According to DD-RSH-CAM, Pt on B's site in BN (F-43m) has a Pt–N nearest-neighbour bond length for charge +3 of 1.84 Å, an off-center displacement of Pt (charge state +3) of 0.04 Å, a Pt–N nearest-neighbour bond length for charge +2 of 1.86 Å, an off-center displacement of Pt (charge state +2) of 0.07 Å, a Pt–N nearest-neighbour bond length for charge +1 of 1.85 Å and an off-center displacement of Pt (charge state +1) of 0.25 Å.